Computed values

VNbO₄ (C2/m)
functional: DFT-PBEsol
electronic density of states near the Fermi level (within about 0.4 eV): 0.480 states/eV per atom
spin polarization P close to the Fermi level: 90.39 %
max. atomic spin moment m_s: 1.369 μ_B

Fe11Si5 (Pm-3m), Bi substituting for Fe (next to 8 Fe), 1 in 22
functional: PET-OMat-S (machine-learned potential)
substitution energy E_sub: 4.13 eV

BaFeSi₃ (I4mm)
functional: hybrid DFT (HSE06)
electronic density of states near the Fermi level (within about 0.4 eV): 0.538 states/eV per atom

B20 RuGe, In_Ru defect, on 1 of 16 sublattice sites
functional: DFT-PBEsol
substitution energy E_sub: 1.76 eV

Ni₃Cu₂Ga (Cmmm), (100) face, thickness t = 11.0 Å
functional: r2SCAN+rVV10
electron work function: 4.89 eV

GaAl₃N₃As (P3m1)
functional: r2SCAN+D3(BJ)-ATM
electronic density of states near the Fermi level (within about 0.2 eV): 0.088 states/eV per atom

In₆Sn (R-3), (11-20) face, thickness t = 14.0 Å
functional: DFT (r2SCAN)
theoretical energy gap: 0.00 eV

B₅N₄P (Imm2)
functional: LAK
remark: doubtful: it includes the strain energy of another functional's geometry
E_f: -0.75 eV per atom